Simulation summary

With vdW-DF-C09, we obtain for a neutral P-on-Al antisite defect (site 1 of 6) in Al3NP2 in P3m1, no. 156 (pure-element reservoirs, 48-atom supercell) (remark: doubtful: it includes the strain energy of another functional's geometry) a formation enthalpy of 2.16 eV. Calculations on a neutral Te monovacancy (site 2 of 8) in ordered Cd0.125Hg0.125Zn0.75Te in Cm, no. 8 (pure-element reservoirs, 32-atom supercell) with SG4 (remark: doubtful: it includes the strain energy of another functional's geometry) yield a formation enthalpy of 2.97 eV. Calculations on a neutral S vacancy (site 2 of 6) in Ti2Sn3S6Se4 in P3m1 (45-atom cell, from the pure elements) with mBEEF (remark: doubtful: it includes the strain energy of another functional's geometry) yield a formation enthalpy of 1.72 eV. Calculations on a neutral S monovacancy (site 1 of 8) in a sheet of Nb2SnPtS8 (pure-element reservoirs, 36-atom supercell) with r2SCAN+SOC (remark: doubtful: it includes the strain energy of another functional's geometry) yield a formation enthalpy of 1.70 eV.